Calculated properties

| crystal | system | theory | remark | result |
|---|---|---|---|---|
| α-cristobalite SiO2(101) surface with 4.9 single silanols/nm² | etch step (*CH2)SiF3 + HF(g) + H2O(g) → *CH3 + H2O(g) + SiF4(g) (HF breaking the last Si-C back bond, with H2O as the proton's relay), 1.63 nm² slab model | r²SCAN+rVV10 | this method missed its lab check on barriers | activation barrier (from the adsorbed state) 1.69 eV; transition-state energy (relative to the separated reactants) 0.25 eV; reverse barrier (from the adsorbed products) 2.05 eV |
| interstitial O in amorphous Ga-Zn oxide (Ga:Zn = 2:1) | - | HSE06 (relaxed in HSE06) | a learned potential made the glass; not checked against measurements, and a related check on crystals missed | standard deviation over sites of the transition level (0/-2) 0.19 eV; standard deviation over sites of the transition level (0/-1) 0.26 eV; standard deviation over sites of the transition level (-1/-2) 0.35 eV; standard deviation over sites of the transition level above valence band (0/-2) 0.31 eV; standard deviation over sites of the transition level above valence band (0/-1) 0.40 eV; standard deviation over sites of the transition level above valence band (-1/-2) 0.36 eV |